Simulation summary

Q: What does r2SCAN, of the electrons alone, at long wavelengths give for lithium calcium nitride (LiCaN) [P4/nmm]?
A: The refr. index is 2.389 and the birefringence is 0.000.

Task: estimate the r2SCAN result for CsCl-type LaZn [Pm-3m].
Answer: ρ 6.42 g/cm³, decomposition energy (negative if stable) -8 meV/atom, atomization energy per atom 3.03 eV per atom and N(EF) 0.98 per eV per atom

Task: estimate the r2SCAN+rVV10 result for potassium copper telluride (KCu3Te2) [C2/m].
Answer: ρ 5.90 g/cm³, decomposition energy (negative if stable) 25 meV/atom and atomization energy per atom 3.44 eV per atom

Task: estimate the r2SCAN result for NaNb2CS2 [P-3m1].
Answer: average volume per atom 15.6 Å³/atom

Q: What does PBEsol give for copper zirconium telluride (CuZr3Te6) [P21/m]?
A: The net spin moment is 0.00 Bohr magnetons per atom.

Q: What does r2SCAN give for CaIrO3-type NaZnF3 (temperature: 300)?
A: The largest principal value of the r2SCAN BTE lattice thermal conductivity tensor at room temperature is 3.66 W m⁻¹ K⁻¹, the lowest directional κL at room temperature (r2SCAN) is 1.78 W m⁻¹ K⁻¹, the κph anisotropy (most conductive over least conductive direction) at room temperature in r2SCAN is 2.1, the isotope-pure κph at room temperature, averaged over directions (BTE, r2SCAN) is 2.80 W m⁻¹ K⁻¹, the mean fractional phonon linewidth at room temperature from r²SCAN Boltzmann transport calculations is 5.4 % and the Λ50 at room temperature (phonon BTE, r2SCAN) is 5.1 nm.

Task: estimate the the Bethe-Salpeter equation (on r2SCAN's bands) result for tetragonal zircon BiVO4 [I41/amd].
Answer: BSE-calculated electron–hole binding energy of the lowest-lying spin-singlet exciton 0.425 eV, E(first bright exciton) − E(S1) 0.000 meV, total oscillator strength of the lowest bright exciton 2.34 per nm³, first bright exciton's oscillator strength in its most strongly absorbed polarisation 7.0 per nm³ and ΔEST 91.4 meV

Task: estimate the the Bethe-Salpeter equation (on r2SCAN's bands) result for Li2GeSiO5 [Cm] (gap: G0W0).
Answer: BSE-calculated electron–hole binding energy of the lowest-lying spin-singlet exciton 1.507 eV, E(first bright exciton) − E(S1) 0.000 meV, energy of the first non-dark singlet exciton relative to the lowest singlet 0.000 meV, total oscillator strength of the lowest bright exciton 0.49 per nm³, first bright exciton's oscillator strength in its most strongly absorbed polarisation 1.5 per nm³ and ΔEST 425.1 meV